Within r²SCAN-D4//ωB97X-D3(BJ), the exchange reaction RhHF5(g) + SiH4(g) → RhH2F4(g) + SiH3F(g) (remark: not checked against measurements; a species has a lower, rearranged form; a species is a high-lying quartet, not what would really form) is found to have an enthalpy change of the reaction at 298 K of -121.1 kJ mol⁻¹. the exchange reaction SiBr(CH3)3(g) + Al(CH3)3(g) → Si(CH3)4(g) + Al(CH3)2Br(g) was studied in ωB97M-V//ωB97X-D3(BJ) (remark: not checked against measurements), where its enthalpy change of the reaction at 298 K equals -62.3 kJ mol⁻¹, its reaction Gibbs free energy (T = 100 °C, p = 1 bar) equals -58.1 kJ mol⁻¹, its reaction Gibbs free energy (T = 200 °C, p = 1 bar) equals -57.3 kJ mol⁻¹, its reaction Gibbs free energy (T = 300 °C, p = 1 bar) equals -56.5 kJ mol⁻¹ and its reaction Gibbs free energy (T = 400 °C, p = 1 bar) equals -55.7 kJ mol⁻¹.